First-principles data

At the BLYP level, the (001) surface of MgSn2 (C2/m, no. 12) (film thickness 8.6 Å) shows a density of states within about 0.2 eV of the Fermi level of 0.281 states/eV per atom.
According to DFT-PBEsol, the (11-20) surface of CaMgAu4In2 (R-3m) (7.1 Å film) has a density of states within about 0.2 eV of the Fermi level of 0.474 states/eV per atom.
According to hybrid DFT (HSE06), Ni2HfGe2 (I4/mmm) has a density of states within about 0.2 eV of the Fermi level of 0.347 states/eV per atom.
According to DFT (r2SCAN), the (001) surface of Fe3Co2Ni7 (C2, no. 5) (film thickness 6.0 Å) has a density of states within about 0.2 eV of the Fermi level of 0.843 states/eV per atom and a largest spin moment on one atom of 3.146 μB.
According to DFT-PBEsol, the (110) surface of Ba5Mg (P4/mmm, no. 123) (film thickness 9.2 Å) has a density of states within about 0.2 eV of the Fermi level of 1.786 states/eV per atom.
According to MS-B86bl, an isolated sheet of titanium monotelluride (TiTe) (P4/nmm, no. 129) (3 layers thick) has a density of states within about 0.2 eV of the Fermi level of 0.720 states/eV per atom.
At the rev-vdW-DF2 level, a (100) film of TiTaSi (about 11 Å thick (on the ordered crystal's own axes)) shows a density of states within about 0.2 eV of the Fermi level of 0.817 states/eV per atom.
According to hybrid DFT (HSE06), the (110) surface of Y2ZnAl (P4/mmm, no. 123) (film thickness 10.0 Å) has a density of states within about 0.2 eV of the Fermi level of 0.680 states/eV per atom.
According to DFT-PBEsol, the (001) surface of CaMgAuAl (C2/m, no. 12) (film thickness 7.6 Å) has a density of states within about 0.2 eV of the Fermi level of 0.445 states/eV per atom.
According to DFT (r2SCAN), the (111) surface of Mg6Si2N (Fm-3m, no. 225) (film thickness 4.9 Å) (remark: doubtful) has a density of states within about 0.2 eV of the Fermi level of 0.388 states/eV per atom.
According to DFT-PBEsol, the (010) surface of MoPAs (Cmc2_1, no. 36) (film thickness 11.5 Å) has a density of states within about 0.2 eV of the Fermi level of 0.344 states/eV per atom.
According to DFT (r2SCAN), the (110) surface of CaAgGa4 (C2/m, no. 12) (film thickness 15.3 Å) has a density of states within about 0.2 eV of the Fermi level of 0.350 states/eV per atom.
At the HSEsol level, a (110) film of CaLaS2 (about 12 Å thick ({100} on the underlying cubic axes), with Pb for the outermost Ca) shows a density of states within about 0.2 eV of the Fermi level of 0.365 states/eV per atom.
According to DFT-PBEsol, a (11-20) film of HfTiNi2 (about 8 Å thick (on the ordered crystal's own axes), with Pd for the outermost Ni) has a density of states within about 0.2 eV of the Fermi level of 0.913 states/eV per atom.
At the DFT (r2SCAN) level, the (100) surface of Fe2Pd8Sb (C2/m, no. 12) (film thickness 20.0 Å) shows a density of states within about 0.2 eV of the Fermi level of 0.561 states/eV per atom, a spin polarisation near the Fermi level of -42.55 % and a largest spin moment on one atom of 3.584 μB.
At the DFT-PBEsol level, the (0001) surface of TaCo2Ni (R-3m) (6.2 Å film) shows a density of states within about 0.2 eV of the Fermi level of 1.030 states/eV per atom, a spin polarisation near the Fermi level of -68.26 % and a largest spin moment on one atom of 0.794 μB.